Computed values

Calculations on an O atom (bonded to 1 Ga and 2 Zn; 3.95 Å from the defect) at an O vacancy (charge +2; the missing O was bonded to 1 In and 2 Ga; nearest metals In at 2.0 Å, Ga at 2.7 Å, Ga at 3.0 Å, Ga at 3.2 Å and Ga at 3.7 Å) in InGaZnO4 in a low-density amorphous state at 4.75 g/cm³ with r²SCAN (remark: not checked against measurements; a learned potential made the glass; includes a lasting rearrangement of the glass; without the cell's charged background, about 0.2 eV higher per unit of positive charge; with the core hole its sign may differ) yield an O 1s binding energy shift in the initial-state approximation, relative to the O mean in the pristine film of -0.28 eV and an initial-state O 1s core-level shift (CLS) from the same atom's binding energy in the pristine structure of 0.07 eV.
Calculations on an O atom (bonded to 3 In; 3.85 Å from the defect) at interstitial H (charge -1; as a hydroxyl; nearest metals Ga at 2.5 Å, In at 2.6 Å, Ga at 2.8 Å, In at 3.2 Å and In at 3.3 Å) in amorphous In-Ga oxide (In:Ga = 1:1) with r²SCAN (remark: not checked against measurements; a learned potential made the glass; metals trap two of the electrons, and in HSE06 such forms are almost never as stable as charge +1; without the cell's charged background, about 0.2 eV higher per unit of positive charge; with the core hole its sign may differ) yield an O 1s binding energy shift in the initial-state approximation, relative to the O mean in the pristine film of -0.24 eV and an initial-state O 1s core-level shift (CLS) from the same atom's binding energy in the pristine structure of -0.09 eV.